Crystal & Symmetry & Case & Method & Result \\
\hline
Mo$_{2}$SiS$_{6}$ & #35 & $\mathrm{Ta_{Mo}}$ defect & r2SCAN+rVV10, against HSE06's band edges & tantalum acceptor ionization energy 0.29 eV; ionization energy of the deepest defect level, measured from the nearer band edge 0.29 eV \\
kotoite-type Mg$_{3}$(BO$_{3}$)$_{2}$ & - & - & r²SCAN & formation energy -2.88 eV/atom \\